Simulation summary

[r2SCAN+rVV10] vanadium(V) oxide [Cmcm]: ρ_calc = 3.75 g/cc, ΔE vs. competing phases = 62 meV/atom, cohesive energy E_c = 5.89 eV atom⁻¹ [measured: V2O5 (Pmmn): cohesive energy 5.56 eV per atom; V2O5 (shcherbinaite, Pmmn): density 3.36 g/cm³ (synthetic)]
[PBEsol+DMFT at 600 K with U = 5.6 eV, J = 0.76 eV and a fixed double counting, paramagnetic] HfTiCr2Mn2 intermetallic [Imm2], u: 5.6, j: 0.76, double counting: fixed, bands: pbesol, kelvin: 600: DMFT bandgap E_g in the PM phase = 0.0 eV, m*/m_band (DMFT) = 1.75, DMFT electronic specific heat coefficient per formula unit = 29.3 mJ/(mol K²), largest long-lived local moment along one axis in paramagnetic DMFT = 0.74 μB, largest unscreened (instantaneous) local moment along one axis within DMFT = 2.34 μB
[r2SCAN+rVV10] cubic N2O4 [Im-3], no spin: ρ_calc = 2.09 g/cc, cohesive energy E_c = 3.73 eV atom⁻¹ [measured: N2O4 (solid, Im-3): density 1.979 g/cm³ (78 K)]
[r2SCAN+rVV10] AgGeSb2 [Pm], spin-unpolarized: ρ_calc = 6.92 g/cc, cohesive energy E_c = 3.15 eV atom⁻¹, DOS at the Fermi level = 0.252 per eV per atom
[r²SCAN] Th2COSe [P3m1], (01-12) surface: surface energy σ = 0.99 J/m^2
[r2SCAN+rVV10] Bi2O(SO2)S [Cmme]: volume = 17.2 Å³/atom
[r2SCAN+U] Mg2CoO4 [Fd-3m]: modulus of rigidity (G) = 89 GPa, Young modulus = 226 GPa
[r²SCAN] lanthanum gold indium oxide LaAu2InO4 [P-3]: volume = 16.1 Å³/atom
[r2SCAN+U] barium titanium oxide BaTi2O4 [C2]: formation energy from the elements = -3.00 eV atom⁻¹
[r²SCAN] Na3Os5Pb2 intermetallic [P-3m1]: formation energy from the elements = -0.04 eV atom⁻¹
[r²SCAN] V6FeSn intermetallic [Pm-3]: total magnetic moment per atom = 0.00 Bohr magnetons per atom
[r2SCAN+rVV10] CuCF6 [P21]: maximum on-site magnetic moment = 0.74 μB, magnetization = 0.00 T, E(lowest non-FM order) − E(FM) = -7 meV per magnetic atom